Computed values

Sb2H8IBr (space group P4mm) was studied in HSE06+D3 (remark: doubtful: the differences between the cells may be largely numerical noise or rounding), where its bulk modulus equals 17 GPa.
C5 W3 Zr3 (space group Cm) was studied in MACE-MPA-0 (machine-learned potential), where its bulk modulus equals 246 GPa.
As2 Ga1 In2 P1 (space group Pm) was studied in r2SCAN, where its bulk modulus equals 65 GPa.
Within PET-OMat-S (machine-learned potential), Cr1 Ti1 V2 (space group P4/mmm) (remark: doubtful: the cell is unstable against strain in DFT) is found to have a bulk modulus of 156 GPa.